Calculated properties

1. Sr₃CaHf₄Sb₈ [R3̄m]: DFT-LDA (remark: doubtful: it includes the strain energy of another functional's geometry) mixing energy relative to CaHfSb₂ and SrHfSb₂ in the R3̄m structure 4.270 meV atom⁻¹